When a (0001) slab of CrFe$_{11}$Si$_{4}$ (R$\bar{3}$m) is calculated with DFT-r2SCAN, the E$_{surf}$ is 2.36 J/m2.
We ran DFT-r2SCAN on a (100) slab of BaPdGa$_{6}$ (P4/mmm) and found that its E$_{surf}$ is 0.85 J/m2.
When a (001) slab of CrB-type YGe (Cmcm) is calculated with DFT-r2SCAN, the E$_{surf}$ is 1.11 J/m2.
When a (100) slab of Sc$_{2}$TiIr$_{5}$B$_{2}$ (P4/mbm) is calculated with DFT-r2SCAN, the E$_{surf}$ is 2.63 J/m2.
When a (001) slab of SrBiSe$_{2}$F (P2$_{1}$/m) is calculated with r2SCAN+rVV10, the E$_{surf}$ is 0.27 J/m2.
We ran r2SCAN+rVV10 on a (120) slab of ZnAlON (Pmc2$_{1}$) and found that its E$_{surf}$ is 2.12 J/m2.
When the (201) surface of HfTa3C4 (Cmmm) is calculated with DFT-PBEsol, the E$_{surf}$ is 1.91 J/m2.
We ran DFT-r2SCAN on the (131) surface of C54 TiSi2 (Fddd) and found that its E$_{surf}$ is 1.82 J/m2.
We ran DFT-r2SCAN on a (11$\bar{2}$6) slab of Pr$_{3}$Rh$_{7}$Pd$_{2}$ (R$\bar{3}$m) and found that its E$_{surf}$ is 1.75 J/m2.
When the (100) surface of CaTe2O5 (P21/c) is calculated with DFT-r2SCAN, the E$_{surf}$ is 0.33 J/m2.
When a (110) slab of Cd$_{2}$SbAs$_{2}$I (C2/c) is calculated with r2SCAN+rVV10, the E$_{surf}$ is 0.39 J/m2.
When a (221) slab of RhZn$_{6}$ (Cmmm) is calculated with r2SCAN+rVV10, the E$_{surf}$ is 1.38 J/m2.
We ran r2SCAN+rVV10 on a (031) slab of Cu$_{2}$SnTe$_{3}$ (Imm2) and found that its E$_{surf}$ is 0.44 J/m2.
When the (01-1) surface of CaGd4O7 (P-1) is calculated with DFT-r2SCAN, the E$_{surf}$ is 0.87 J/m2.
When a (100) slab of La$_{5}$Si$_{3}$O (I4/mcm) is calculated with DFT-r2SCAN, the E$_{surf}$ is 0.79 J/m2.
When a (010) slab of Ge$_{2}$S (Cmcm) is calculated with r2SCAN+rVV10, the E$_{surf}$ is 0.15 J/m2.